Calculated properties

Within r²SCAN on r²SCAN+rVV10 geometries, a surface O atom (bonded to 3 Hf; 1.7 Å below the surface's top heavy atom; one of 3 alike) of hydroxylated monoclinic HfO2(-111), with 2.3 terminal OH and 2.3 bridging OH per nm² is found to have an O Bader charge (ground state) of -1.31 e and a Bader atomic charge q(O) in the core-hole final state, hole charge counted of -0.79 e. A surface Cu atom (bonded to 9 Cu, and to C of the adsorbate; 0.2 Å above the adsorbate-free surface's top heavy atom; one of 2 alike) beside intact adsorbed hexafluorobutadiene on pristine Cu(111) (coverage 1.14 × 10¹⁴ cm⁻²) was studied in r²SCAN+rVV10, where its minimum bond distance r_min(Cu–Cu) equals 2.52 angstrom, its length of the longest copper–copper bond equals 2.61 angstrom and its surface–adsorbate Cu–C bond length equals 2.03 angstrom. An O atom (bonded to 3 In and 1 Zn; 2.96 Å from the defect) at interstitial H (charge -1; as H on metal; nearest metals In at 1.9 Å, In at 2.0 Å, In at 2.7 Å, In at 2.9 Å and In at 3.4 Å) in amorphous In-Zn oxide (In:Zn = 5:1) was studied in LAK on r²SCAN geometries (remark: such values missed their lab check; a learned potential made the glass; usually not the lowest form at this charge; includes a lasting rearrangement of the glass), where its oxygen-17 quadrupolar coupling C_Q equals -2.06 MHz. A C atom (bonded to 3 H and Si; one of 3 alike) of intact adsorbed SiMe3(NMe2) on pristine Al(111) (coverage 0.91 × 10¹⁴ cm⁻²) was studied in r²SCAN ΔSCF on r²SCAN+rVV10 geometries (remark: its lab check passed, but had no case like this; the hole is probably overscreened in this small cell), where its C 1s binding energy (referenced to the Fermi level, calibrated to one measured line) equals 285.10 eV. Within r²SCAN-D4//ωB97X-D3(BJ), the gas-phase dissociative electron attachment e⁻ + HfCl3(OSiMe3) → HfCl2(OSiMe3) + Cl⁻ (remark: not checked against measurements) is found to have a reaction threshold energy from thermochemistry at 0 K of 1.74 eV. (1,3-cyclohexadiene)(p-cymene)ruthenium adsorbed on a full inhibitor layer of acetic acid (bound by AcOH + NH2* → C2H3O2* + NH3; 4.3 per nm²) on a-Si3N4 slab terminated by NH2 (4.3 nm⁻²) and NH (4.3 nm⁻²) (1.16 nm² of surface per supercell) was studied in optB88-vdW//r²SCAN+rVV10 (remark: not checked against measurements; one patch of a glass that a learned potential made; the slab has a lower form), where its adsorption energy for molecular (undissociated) adsorption, negative if favorable equals -1.23 eV. the gas-phase reaction [InI3]2 → 2 InI3 was studied in a collision-limit estimate on PBE0-D3(BJ) (remark: not checked against measurements), where its log10(k∞,max/s⁻¹) at 200 °C equals 7.4, its log10(k∞,max/s⁻¹) at 300 °C equals 9.5 and its log10(k∞,max/s⁻¹) at 400 °C equals 10.9. Within ωB97M-V//ωB97X-D3(BJ), the gas-phase dissociative electron attachment e⁻ + SnMe(NH2)3 → SnMe(NH2)2 + NH2⁻ (remark: not checked against measurements) is found to have a reaction threshold energy from thermochemistry at 0 K of 2.51 eV. The reaction O-AlMe2* + OH → O-AlMe(OH)* + Me (ligand's substitution by a radical; following O-H* + AlMe3 → O-AlMe2* + CH4; the grafted Al is bonded to one O and one OH of the surface) on α-cristobalite SiO2(101) with a single-silanol density of 4.9 nm⁻² (simulation box cross-sectional area: 1.63 nm2) was studied in RPBE//r²SCAN+rVV10 (remark: not checked against measurements), where its ΔE‡ relative to separated reactants equals -2.06 eV, its reverse barrier (from an intermediate) equals 0.17 eV and its overall energy barrier including desorption (largest rise from any state to a subsequent one) equals 0.09 eV. Within HSE06 (relaxed in HSE06), a peroxide defect (q = +2) formed by hole self-trapping in amorphous In-Zn oxide with In:Zn = 1:2 (on atoms within a few Å of an O site at the top of the valence band, originally bonded to Zn at 1.93 Å, Zn at 1.97 Å, Zn at 2.00 Å, Zn at 2.03 Å, Fermi level at the conduction band minimum, against the perfect film) (remark: a learned potential made the glass; not checked against measurements, and a related check on crystals missed; one site in one model) is found to have a defect formation energy, q = +2 of 3.36 eV. NH2* on F-precovered Ir(111), 13.6 F nm⁻² (slab area 1.03 × 10⁻¹⁴ cm² per cell) was studied in rev-vdW-DF2 (remark: this method missed its lab check on clean surfaces), where its ΔE_form (ref. NH3(g) and H2(g)) equals -1.25 eV and its change in adsorption energy relative to the clean surface (positive = weaker binding) equals -0.74 eV. Within ωB97X-D3(BJ), gaseous RhClBr (name: bromochlororhodium) is found to have a zero point energy (ZPE) of 0.049 eV.